Q: What does r2SCAN with HSE06 band edges give for the point defect Zr_Sc in Y5ScN6 (C2/m) (remark: Its formation energy is below zero at every Fermi level, so either the crystal takes up this defect in bulk, or a competing phase that would limit it isn't listed)?
A: The donor level (1+/0) above Ev is 1.07 eV and the donor level (1+/0) below Ec is 0.00 eV.